1. CH2CHCH(ads) → C2H2(ads) + CH2(ads) on Cu(111): RPBE//rev-vdW-DF2 activation barrier from the adsorbed reactant 1.56 eV
2. SiH3N(CH3)2(ads) → SiH2N(CH3)2(ads) + H(ads) on HfSi(210) (Si termination, b < c < a setting): rev-vdW-DF2 (remark: this method missed its lab check) activation barrier from the adsorbed reactant 0.10 eV, energy of the transition state relative to the gas-phase reactant -1.69 eV